| Formula | Space group | Method | Refractive index at 589 nm (at 41° from c) | Refractive index at 589 nm (at 32° from a) | Refractive index at 589 nm (at 47° from b) |
|---|---|---|---|---|---|
| C22H42Si2 | P-1 | r2SCAN+rVV10 shifted to the HSE06 gap | 1.61 | 1.61 | 1.91 |